First-principles data

Compound & System & Theory & Remark & Largest free energy barrier at 25 °C measured from the reactants or any preceding minimum [kJ/mol] & Common logarithm of the transition-state theory (TST) rate per bond per second with 1 molar pre-associated etchant at 25 °C \\
\hline
the aqueous cleavage of the Si-N bond of Si(NHSiH3)(OH)2-NHSiH3 (a cluster model of silicon nitride) by OH⁻ with N(CH3)4⁺ & 3 further explicit waters, etchant at 1 mol/L, its parts already together, associative path & LC-ωPBE-D3(BJ)/SMD//B3LYP-D4 & this method missed its lab check; ωB97M-V's Si-N barriers are far below those from measured etch rates & 58.2 & 2.6 \\